Computed values

## CaAs$_{2}$Se$_{4}$ [Pc, no. 7]
DFT (r2SCAN) results
net magnetic moment μ: 0.00 μ_B/atom

## Li18Rh4Be3H15 [I4mm]
DFT (r2SCAN) results
net magnetic moment μ: 0.00 μ_B/atom